First-principles data

LiGe2Te3 (C2/m) was studied in HSE06, where its calculated lowest direct bandgap equals 1.34 eV and its calculated Eg^SOC equals 0.80 eV.

Within r²SCAN, the (110) surface of δ-NiIn (Pm-3m) is found to have a non-dissociative H2O adsorption energy with the r2SCAN functional of -0.25 eV.